First-principles data

crystal  symmetry  system  functional  remark  formation energy from the elements [eV per atom]
CrP4  C2/c, no. 15  -  r²SCAN  -  -0.29
YGe  I4_1/amd, no. 141  -  r²SCAN  -  -0.97
Mg2HgSe2Te  Cmc2_1, no. 36  -  LDA  doubtful: it includes the strain energy of another functional's geometry  -0.80
Co3AuSn2  P-3m1  -  HSE06  doubtful: it includes the strain energy of another functional's geometry  0.10
Sn2TaSe6  R-3  -  revTPSS  doubtful: it includes the strain energy of another functional's geometry  -0.51
Ta5Ru3  P4/mmm, no. 123  -  HSE06  doubtful: it includes the strain energy of another functional's geometry  -0.41
BeZn3Te2S2  Cmm2, no. 35  -  PET-MAD-S 1.6 (machine-learned potential)  -  -0.74
AgAuC2N2S2  Cc, no. 9  -  OFR2  doubtful: it includes the strain energy of another functional's geometry  0.24
Y6Cu6InGe2  C2/m, no. 12  -  r²SCAN  -  -0.48
Y5Cu4Al  P4/mmm, no. 123  -  LDA  doubtful: it includes the strain energy of another functional's geometry  -0.27
Ca4PdAu3Al4Ge4  R3m, no. 160  -  r²SCAN  -  -0.57
Sn2ReWS6Se2  Cm, no. 8  -  BEEF-vdW  -  -0.24
Ca3InO  Pm-3m, no. 221  -  rev-vdW-DF2  -  -1.55
In3Al2N2P3  Imm2, no. 44  -  PBEsol  -  -0.24
Sc2IrPt3  R-3m, no. 166  -  SOGGA  -  -0.84
Ni6Fe4CoPt  P1, no. 1  -  MACE-MPA-0 (machine-learned potential)  -  -0.05
FeGa  R-3m, no. 166  -  r²SCAN  -  -0.10
MgZr3Rh4  R-3m, no. 166  -  SevenNet-l3i5 (machine-learned potential)  -  -0.79
ZrSnO4  I4_1md, no. 109  -  vdW-DF-C09  doubtful: it includes the strain energy of another functional's geometry  -2.64
Ag7Cu2  R-3, no. 148  -  PET-OMat-S (machine-learned potential)  -  0.07
HfFe2Al  P4/mmm  -  LDA  doubtful: it includes the strain energy of another functional's geometry  -0.41
Sc6ZnAl5  Cmmm, no. 65  -  PBEsol  -  -0.46
Zn3Hg2Se2Te3  Cm, no. 8  -  AM05  doubtful: it includes the strain energy of another functional's geometry  -0.31
Ga6PAs2Sb3  Cm  -  MACE-MPA-0 (machine-learned potential)  -  -0.24
Fe2Ni5  C2/c, no. 15  -  LDA  doubtful: it includes the strain energy of another functional's geometry  0.01
Pb3CdS2Se2  R-3m, no. 166  -  r²SCAN  -  -0.67
Cs3RbSn4Bi4  Cm, no. 8  -  PET-OMat-S+D3(BJ) (machine-learned potential)  -  -0.27
PbZnTe2  R3m, no. 160  isolated sheet, thickness 1 layer  LDA  doubtful: it includes the strain energy of another functional's geometry  -0.11
TiTe2  P63mc  sheet, 1 layer  rVV10  -  -0.53
Cu2Al2SSe3  C2  -  r2SCAN+rVV10  doubtful: it includes the strain energy of another functional's geometry  -0.80
HfTeSe4  P2/m, no. 10  isolated sheet, thickness 1 layer  rVV10  -  -0.50
RbSrSb  P4/nmm  -  LDA  doubtful: it includes the strain energy of another functional's geometry  -0.78